Simulation summary

According to r2SCAN, Be19SiO2N10 (space group P63/mmc) has a bulk modulus K of 198 GPa. According to PBEsol+DMFT at 600 K with a fixed double counting, paramagnetic, NiScGa2S5 (space group P3m1) (double counting: fixed, bands: pbesol, kelvin: 600) has an energy gap from paramagnetic DMFT of 0.0 eV, a correlation-induced mass enhancement calculated with DMFT of 3.05, a Sommerfeld coefficient γ per formula unit from DMFT of 18.0 mJ/(mol K²), a largest PM-state long-lived site magnetic moment along one axis calculated with DMFT of 0.56 Bohr magnetons and a maximum instantaneous local moment along a single axis (DMFT) of 1.05 Bohr magnetons. At the r2SCAN level, La2AlCr2N5 (space group Cmcm) shows a ΔE$_{f}$ of -1.12 eV per atom. According to r2SCAN, eringaite (calcium scandium silicate) has a crystal density of 3.52 g/cc, an energy above the lowest-energy combination of other phases of -41 meV atom⁻¹ and an atomisation energy per atom of 6.58 eV per atom. According to r2SCAN, SnSi3 (space group P1) has a calculated VBM–CBM gap of 0.19 eV. According to r2SCAN+U, F$_{4}$LiMn (space group I4$_{1}$md) has a bulk modulus K of 58 GPa. According to r2SCAN+U, Ga3TiO6 (space group Cm) has an atomic volume of 10.6 Å3/atom. According to r2SCAN+rVV10, In$_{2}$O$_{6}$SnZn (space group Pcca) has an atomic volume of 12.3 Å3/atom.